First-principles data

[PBEsol] PtAu4 (I4/m): average volume per atom = 17 Å3/atom
[PBEsol] trigonal CsRbLiRhBr₆ (P3m1, no. 156): low-frequency dielectric constant = 8
[rev-vdW-DF2] rock-salt BaO (Fm-3m), +0.8% uniaxial strain along [001]: strain energy E_s = 0.506 meV atom⁻¹, uniaxial stress (tension positive) = 0.907 GPa
[optB88-vdW] trigonal SrLaAu₂P₂ (P-3m1, no. 164), uniaxial [11-20] strain of -3.6%: calculated bandgap = 0.0 eV
[r2SCAN] monoclinic Cu₂VTe₃S (Cm, no. 8): density of states N(E) averaged over approximately E_F ± 0.4 eV = 0.471 states/eV per atom
[PBEsol] In2Al2GaN4As (Imm2): bulk modulus B_0 = 132 GPa
[SCAN+rVV10] WTiV2C4 (Pmm2) (remark: doubtful: it includes the strain energy of another functional's geometry): formation energy per atom = -0.1 eV/atom
[DD-r²SCANH] monoclinic Sc₃AlGeO₈ (Cm, no. 8): calculated bandgap = 6.4 eV
[LDA+SOC] cubic Ta₂WIr (Fm-3m, no. 225): average volume per atom = 16 Å3/atom
[HSE06] Co2Zn2Ge (P-3m1): density of states N(E) averaged over approximately E_F ± 0.2 eV = 0.371 states/eV per atom, polycrystalline shear modulus in the Voigt-Reuss-Hill approximation = 59.60 GPa, Young's modulus E in the Hill approximation = 157.2 GPa, single-crystal elastic constant C11 = 248.6 GPa, single-crystal elastic constant C12 = 134.6 GPa, single-crystal elastic constant C13 = 71.62 GPa
[PBEsol] rhombohedral InGa₆N₇ (R3m, no. 160): electron band mass = 0.12 mₑ
[HSE06] cubic ScAgZnAl (F-43m, no. 216), biaxial ε_∥ = +2%, (001) plane: average volume per atom = 17 Å3/atom